First-principles data

Compound & Space group & Case & Method & Remark & Result \\
\hline
AlRu & P63/mmc, No. 194 & - & PBE & - & density of states within about 0.2 eV of the Fermi energy 0.568 states/eV per atom; average electron speed at the Fermi level 5.634 10⁵ m/s \\
MgSb2 & I4/mcm & - & PBEsol & - & density of states within about 0.2 eV of the Fermi energy 0.446 states/eV per atom; ħω_p (directional average) 5.940 eV; basal-plane Drude plasma energy ħω_p 5.211 eV; unscreened plasma frequency along c 7.178 eV; product of resistivity and electron mean free path, averaged over directions 13.17 10⁻¹⁶ Ω m²; resistivity–mean free path product in the basal plane 16.59 10⁻¹⁶ Ω m² \\
blue gold (AuIn2) & - & - & PBE+D3 & - & density of states within about 0.2 eV of the Fermi energy 0.347 states/eV per atom; average electron speed at the Fermi level 11.59 10⁵ m/s \\
Y2Si & R-3m & - & r²SCAN+rVV10 & - & density of states within about 0.2 eV of the Fermi energy 0.844 states/eV per atom; average electron speed at the Fermi level 2.830 10⁵ m/s \\
B2 AuZn & Pm-3m, No. 221 & - & AM05 & - & density of states within about 0.2 eV of the Fermi energy 0.227 states/eV per atom; average electron speed at the Fermi level 14.99 10⁵ m/s \\
Cr3Si-type Nb3Rh & - & - & r²SCAN+SOC & doubtful & density of states within about 0.2 eV of the Fermi energy 0.644 states/eV per atom \\
Lu & P63/mmc & at 1 GPa & PBE & - & density of states within about 0.2 eV of the Fermi energy 1.673 states/eV per atom; average electron speed at the Fermi level 3.107 10⁵ m/s \\
MoGeSi & I4mm, No. 107 & - & LDA & - & density of states within about 0.2 eV of the Fermi energy 0.131 states/eV per atom; ħω_p (directional average) 2.331 eV; basal-plane Drude plasma energy ħω_p 2.162 eV; unscreened plasma frequency along c 2.635 eV; product of resistivity and electron mean free path, averaged over directions 52.23 10⁻¹⁶ Ω m²; resistivity–mean free path product in the basal plane 59.43 10⁻¹⁶ Ω m² \\
SrZn2Sb2 & P-3m1, No. 164 & under biaxial strain of +4.5% in the (0001) plane, other dimensions fixed & PBE+D3(BJ) & doubtful & density of states within about 0.2 eV of the Fermi energy 0.063 states/eV per atom \\
CaC2-type lanthanum carbide & - & under biaxial strain of +1% in the (001) plane & PBEsol & - & density of states within about 0.2 eV of the Fermi energy 0.340 states/eV per atom; average electron speed at the Fermi level 7.278 10⁵ m/s; ħω_p (directional average) 5.692 eV; basal-plane Drude plasma energy ħω_p 5.247 eV; unscreened plasma frequency along c 6.492 eV; product of resistivity and electron mean free path, averaged over directions 12.40 10⁻¹⁶ Ω m² \\
PdAgSn2 & P-3m1, No. 164 & - & LDA & - & density of states within about 0.2 eV of the Fermi energy 0.356 states/eV per atom; average electron speed at the Fermi level 9.912 10⁵ m/s \\
CsCl-type PdMg & Pm-3m, No. 221 & - & PBEsol & - & density of states within about 0.2 eV of the Fermi energy 0.427 states/eV per atom; ħω_p (directional average) 7.578 eV; product of resistivity and electron mean free path, averaged over directions 8.050 10⁻¹⁶ Ω m² \\
WVN2 & P-6m2 & - & PBE & - & density of states within about 0.2 eV of the Fermi energy 0.505 states/eV per atom; average electron speed at the Fermi level 4.188 10⁵ m/s \\
Pd3Ti & Pm-3m, No. 221 & using the Pd3Sn cell parameters & WC & doubtful & density of states within about 0.2 eV of the Fermi energy 0.381 states/eV per atom \\
lanthanum hexaboride & Pm-3m, No. 221 & - & WC & - & density of states within about 0.2 eV of the Fermi energy 0.134 states/eV per atom \\
LaCu2 & P6/mmm & at 2.5 GPa & LDA & - & density of states within about 0.2 eV of the Fermi energy 0.589 states/eV per atom; average electron speed at the Fermi level 5.464 10⁵ m/s; ħω_p (directional average) 5.421 eV; basal-plane Drude plasma energy ħω_p 5.825 eV; unscreened plasma frequency along c 4.504 eV; product of resistivity and electron mean free path, averaged over directions 10.47 10⁻¹⁶ Ω m² \\